DFT results

r²SCAN+rVV10 run on KTiAs [P4/nmm] finished: density = 3.59 g/cm^3, energy above the convex hull of competing phases = 109 meV/atom, cohesive energy of the solid = 3.67 eV atom⁻¹, density of states at the Fermi level = 0.29 per eV per atom